[GFN1-xTB (tight binding)] ZrMoS4 (P-6m2), Se substituting for S (next to 3 Mo), 1 in 16 (remark: doubtful: it relaxed to a cell whose proportions differ from the given one's by over 8%): D(E) averaged from about 0.4 eV below to about 0.4 eV above E_F = 0.266 states/eV per atom
[PBE+D3(BJ)] ZrBr₃ (P6₃/mcm), iodine substitutional on bromine (I_Br), x_I = 16.7% (remark: doubtful): D(E) averaged from about 0.4 eV below to about 0.4 eV above E_F = 0.329 states/eV per atom
[LDA] TiGeSi (F222): D(E) averaged from about 0.4 eV below to about 0.4 eV above E_F = 0.361 states/eV per atom
[r²SCAN] rock-salt NbC (Fm-3m): D(E) averaged from about 0.4 eV below to about 0.4 eV above E_F = 0.353 states/eV per atom
[r²SCAN] CrMoCN (P6̄m2), oxygen substitutional on carbon (O_C), site fraction 1/8: D(E) averaged from about 0.4 eV below to about 0.4 eV above E_F = 0.448 states/eV per atom
[PBE+D3(BJ)] NbMoSSe₃ (P3m1), neutral vacancy on the sulfur sublattice (V_S), 24-atom simulation cell (remark: doubtful: the average over energy may be far from the value at the Fermi level itself, and can even change the other way): D(E) averaged from about 0.4 eV below to about 0.4 eV above E_F = 0.294 states/eV per atom
[GGA-PBEsol] PdNiSi₂ (Pmm2), carbon substitutional on silicon (C_Si) (next to 2 Ni, 4 Pd and 4 Si), x_C = 12.5%: D(E) averaged from about 0.4 eV below to about 0.4 eV above E_F = 0.315 states/eV per atom
[GGA-PBEsol] ScMnSi (P6̄2m), arsenic substitutional on silicon (As_Si) (next to 3 Mn and 6 Sc), x_As = 11.1%: D(E) averaged from about 0.4 eV below to about 0.4 eV above E_F = 0.615 states/eV per atom, spin polarization P close to the Fermi level = -25.05 %, net μ_spin per cell = 17.86 μB, maximum local spin moment = 2.178 μB
[PW91] Mg₂AgAu (Fm3̄m): D(E) averaged from about 0.4 eV below to about 0.4 eV above E_F = 0.283 states/eV per atom, MgAg–MgAu mixing energy (Pm3̄m endmembers as reference) = -17.83 meV/atom
[revPBE] Ba₂SbVO₆ (Pm): D(E) averaged from about 0.4 eV below to about 0.4 eV above E_F = 0.153 states/eV per atom, spin polarization P close to the Fermi level = 66.77 %, maximum local spin moment = 0.674 μB
[GGA-PBEsol] PtSeTe (P3m1), bromine substitutional on tellurium (Br_Te), site fraction 1/9: D(E) averaged from about 0.4 eV below to about 0.4 eV above E_F = 0.368 states/eV per atom
[GGA-PBE] TiIr₂Al (P4/mmm), neutral oxygen at an interstitial site (Oᵢ), 32-atom simulation cell: D(E) averaged from about 0.4 eV below to about 0.4 eV above E_F = 0.389 states/eV per atom